First-principles data

Crystal  System  Theory  Remark  Result
perovskite BaTiO3 with 4 Pb for Ba in 8 formula units  one quasi-random cell, stress-free, space group P42mc  r²SCAN+rVV10  not checked against measurements  mean bond length of Ba 2.819 Å; shortest bond of Ba 2.750 Å; effective coordination number of Ba 11.7; largest displacement of Ba from its ideal site 0.16 Å; mean bond length of Pb 2.664 Å; shortest bond of Pb 2.505 Å
(Na, F) co-substituted perovskite BaTiO₃ (1 Na on Ba sites and 1 F on O sites per 8 formula units)  relaxed to zero stress, lowest-energy configuration sampled, SG P1  r²SCAN+rVV10  not checked against measurements; functionals give different space groups  mean bond length of Ba 2.820 Å; shortest bond of Ba 2.731 Å; effective coordination number of Ba 11.9; largest displacement of Ba from its ideal site 0.12 Å; mean bond length of Na 2.746 Å; shortest bond of Na 2.525 Å
superlattice of alternating (110) layers of perovskite BaTiO₃ and BaZrO₃  2 and 2 cation planes in turn, stress-free, space group Pma2  r²SCAN+rVV10  not checked against measurements  mean bond length of Ba 2.896 Å; shortest bond of Ba 2.766 Å; effective coordination number of Ba 11.8; largest displacement of Ba from its ideal site 0.12 Å; mean bond length of Ti 1.945 Å; shortest bond of Ti 1.814 Å
8-formula-unit perovskite BaZrO₃ cell containing 1 Zn in place of Zr and 1 vacant O site  energetically most favorable arrangement found, stress-free monoclinic cell (Cm)  r²SCAN+rVV10  not checked against measurements; its symmetry isn't settled  mean bond length of Ba 2.946 Å; shortest bond of Ba 2.866 Å; effective coordination number of Ba 11.3; largest displacement of Ba from its ideal site 0.12 Å; mean bond length of Zr 2.086 Å; shortest bond of Zr 1.904 Å